r²SCAN run on SrNb2V2O11 (R-3m) finished: net spin moment = 0.00 μB per atom